{"formula": "InGaSSe", "case": "atomically thin sheet, -1% biaxial strain in its plane", "xc": "DFT-LDA", "remark": "doubtful", "CBM depth below vacuum [eV]": 4.35}
{"formula": "indium(III) iodide", "case": "atomically thin sheet", "xc": "HSE06+D3(BJ)", "CBM depth below vacuum [eV]": 4.36}
{"formula": "indium(III) sulfide", "case": "atomically thin sheet", "xc": "DFT-LDA", "CBM depth below vacuum [eV]": 6.00}
{"formula": "GeBiInSe4", "case": "sheet", "xc": "HSE06@PBE", "CBM depth below vacuum [eV]": 4.84}
{"formula": "WSeTe", "case": "sheet, +1% biaxial strain in its plane", "xc": "PBE0@PBE", "remark": "doubtful", "CBM depth below vacuum [eV]": 3.27}
{"formula": "ordered TiS1.5Se0.5", "case": "atomically thin sheet, -2% uniaxial strain along a shortest lattice vector", "xc": "r²SCAN", "CBM depth below vacuum [eV]": 5.85}
{"formula": "germanium monoselenide", "case": "atomically thin sheet", "xc": "RPBE", "CBM depth below vacuum [eV]": 3.14}
{"formula": "PbBrI", "case": "atomically thin sheet", "xc": "GGA-PBE", "remark": "doubtful", "CBM depth below vacuum [eV]": 4.18}
{"formula": "boron antimonide", "case": "atomically thin sheet, +2% biaxial strain in its plane", "xc": "r²SCAN", "CBM depth below vacuum [eV]": 4.25}
{"formula": "SbVC2", "case": "atomically thin sheet", "xc": "LDA+U", "remark": "doubtful", "CBM depth below vacuum [eV]": 5.78}
{"formula": "Pt3Se4S2", "case": "atomically thin sheet", "xc": "SCAN", "CBM depth below vacuum [eV]": 4.42}
{"formula": "HfSnSeS3", "case": "sheet", "xc": "HSE", "CBM depth below vacuum [eV]": 6.07}